DFT results

When SrCu4Al2 in I4/mcm is calculated with r2SCAN, the mean Bader charge (Sr) is 1.32 e, the mean Bader charge (Cu) is -0.92 e and the mean Bader charge (Al) is 1.17 e. When Ca3IrGe3 in Cmcm is calculated with r2SCAN, the mean Bader charge (Ca) is 1.36 e, the mean Bader charge (Ir) is -1.32 e and the mean Bader charge (Ge) is -0.92 e. When Mg2Au6ZnAl in P-1 is calculated with r2SCAN, the mean Bader charge (Mg) is 1.63 e, the mean Bader charge (Au) is -0.90 e, the mean Bader charge (Zn) is 0.33 e and the mean Bader charge (Al) is 1.83 e. When Tm3InN in Pm-3m is calculated with r2SCAN, the mean Bader charge (Tm) is 1.41 e, the mean Bader charge (In) is -2.19 e and the mean Bader charge (N) is -2.04 e.